Calculated properties

formula; case; functional; remark; magnitude of the vacuum potential step across the slab [eV]; ionization energy shift with respect to the bare film (referenced to the bulk band edge, average of both faces) [eV]
slab model of the monoclinic ZrO2 (100) surface (P21/c, free-standing, 6 cation layers); O → NH substitution, 1 per 28 Å² on each side; r2SCAN+rVV10; "not checked against measurements; sensitive to the arrangement of H"; 0.00; -1.44
antipolar Pbca Hf0.5Zr0.5O2 (010) slab in vacuum (6 cation layers); indices based on a 10.0 × 5.2 × 5.1 Å unit cell, layered Hf/Zr ordering, 5 adsorbed H2O per face, 51 Å² surface cell; r2SCAN+rVV10; "not checked against measurements; some molecules are loosely bound and turn easily; sensitive to the arrangement of H"; 0.20; -2.70